Simulation summary

r2SCAN+rVV10 gives La2Sn5 (Cmmm) (face: (0 1 0), rich: Sn) a γ_(010) (most stable termination, Sn-rich limit) of 0.73 J/m2 and a Φ of the (010) surface (lowest-energy termination, Sn-rich limit) of 4.45 eV.